DFT results

rev-vdW-DF2 predicts that an ordered monolayer of the amine C10H6F17N (R-NH2 → RNH2*, R = 1H,1H,2H,2H-perfluorodecyl) on bare (0001) surface of α-Al2O3 (3.41 molecules per nm², 2 per cell) has a number of gauche defects in the tails of 0 per cell, an average number of bonds formed with the substrate of 1 per molecule and a mean molecule–substrate nitrogen–aluminum bond distance of 2.03 Å.

rev-vdW-DF2 predicts that an ordered monolayer of the thiol C18H38S (R-SH → RS* + H*, R = octadecyl, H* on a surface anion) on clean TiO2 anatase (101) (3.45 molecules per nm², 2 per cell) (remark: protons moved, so the layer isn't quite the equation's product) has a number of gauche defects in the tails of 0 per cell, an average number of bonds formed with the substrate of 1 per molecule and a mean molecule–substrate sulfur–titanium bond distance of 2.77 Å.